{"compound": "GaN", "system": "Ni substituting for Ga", "method": "the study of a defect (r²SCAN, against HSE06's band edges)", "defect's formation energy in mid-gap, under the growth that favours it [eV]": 3.26}
{"compound": "beta-Ga2O3", "system": "Be substituting for Ga", "method": "the study of a defect (r²SCAN, against HSE06's band edges, with one trapped carrier's self-interaction removed)", "defect's formation energy in mid-gap, under the growth that favours it [eV]": 1.26}
{"compound": "AlN", "system": "Pd substituting for Al", "method": "the study of a defect (r²SCAN, against HSE06's band edges)", "defect's formation energy in mid-gap, under the growth that favours it [eV]": 5.30, "peak of the defect's emission [eV]": 2.26, "defect's classical barrier to capture [eV]": 2.32}
{"compound": "InP", "system": "C interstitial", "method": "the study of a defect (r²SCAN, against HSE06's band edges)", "defect's formation energy in mid-gap, under the growth that favours it [eV]": 4.82}